crystal; space group; case; functional; remark; formation enthalpy [eV per atom]
AgGaO2; P3m1; -; PBE; doubtful: it includes the strain energy of another functional's geometry; -0.85
AlGa2P3; P3m1; -; PBEsol; -; -0.46
FeTeS; Pmn2_1; -; MACE-MPA-0 (machine-learned potential); doubtful: it relaxed to a cell whose proportions differ from the given one's by over 8%; -0.22
La3Lu; Imm2; -; MACE-MPA-0 (machine-learned potential); -; 0.03
half-Heusler LuPtBi; F-43m; -; PBE; -; -1.00
Sc2TaVAl2As2; Pm; superlattice with 1/1 periodicity; PET-MAD-S 1.6 (machine-learned potential); -; -0.46
Sc2AlN3; Immm; -; TPSS; doubtful: it includes the strain energy of another functional's geometry; -1.69
ordered Ti2PI0.5Br0.5; P-6m2; superlattice with 2/2 periodicity; PW91; doubtful: it includes the strain energy of another functional's geometry; -0.76